First-principles data

Calculations on Ge, doped with 10^20.3 cm⁻³ Ga, grown at 550 °C with VASP (PBEsol with hybrid band edges) (remark: in holes, at the solubility limit) yield a log10 doping limit (cm⁻³) of 20.33.
With HSE06 defect energies with mass action, we obtain for niobium-doped WS₂ with a dopant concentration of 10^20.7 cm⁻³, annealed at 600 °C after growth at 1100 °C, an anion share of 1 and a hydrogen partial pressure of 10^−4 bar (remark: hydrogen from H2 or its compound with the anion, whichever gives it the lower chemical potential; in holes, at the solubility limit) a log10 doping limit (cm⁻³) of 20.50.
Calculations on a crystal of SnS grown at anion share 1 and a temperature of 700 °C, with sodium doping of 10^19.5 per cm³ with VASP (PBEsol with hybrid band edges) (remark: in holes, at the solubility limit) yield a log10 doping limit (cm⁻³) of 20.55.
With HSE (33% exact exchange) defect energies in mass action, we obtain for a crystal of SnSe grown at anion share 1 and a temperature of 310 °C, with sodium doping of 10^18.2 per cm³ (remark: in holes, at the solubility limit) a log10 doping limit (cm⁻³) of 18.82.
Calculations on beryllium-doped GaAs with a dopant concentration of 10^17 cm⁻³, annealed at 550 °C after growth at 650 °C, an anion share of 0.4 and a hydrogen partial pressure of 10^−1 bar with HSE (33% exact exchange) defect energies in mass action (remark: in holes, at the solubility limit) yield a log10 doping limit (cm⁻³) of 19.38.
With VASP (PBEsol with hybrid band edges), we obtain for a crystal of WSe₂ grown at anion share 0.76 and a temperature of 1100 °C, with niobium doping of 10^20.6 per cm³ (remark: in holes, at the solubility limit) a log10 doping limit (cm⁻³) of 20.83.
With VASP (PBEsol with hybrid band edges), we obtain for a 4H-SiC crystal grown at 2200 °C (anion share 1) with Al incorporated at 10^20.4 cm⁻³ (remark: in holes, at the solubility limit) a log10 doping limit (cm⁻³) of 18.02.
Calculations on a crystal of MoS₂ grown at anion share 0.76 and a temperature of 1100 °C, with titanium doping of 10^19.8 per cm³ with VASP (PBEsol) (remark: in holes, at the solubility limit) yield a log10 doping limit (cm⁻³) of 18.80.
With VASP (PBEsol), we obtain for 10^18.8 cm⁻³ Ga-doped silicon grown at a temperature of 950 °C (remark: in holes, at the solubility limit) a log10 doping limit (cm⁻³) of 19.97.
With VASP (PBEsol), we obtain for arsenic-doped ZnTe with a dopant concentration of 10^16 cm⁻³, annealed at 500 °C after growth at 1000 °C, an anion share of 0.3 and a hydrogen partial pressure of 10^−1 bar (remark: in holes, at the solubility limit) a log10 doping limit (cm⁻³) of 20.43.
Calculations on zinc-doped GaSb with a dopant concentration of 10^20.02 cm⁻³, annealed at 400 °C after growth at 700 °C, an anion share of 0.65 and a hydrogen partial pressure of 10^−1 bar with VASP (PBEsol with hybrid band edges) (remark: in holes, at the solubility limit) yield a log10 doping limit (cm⁻³) of 20.38.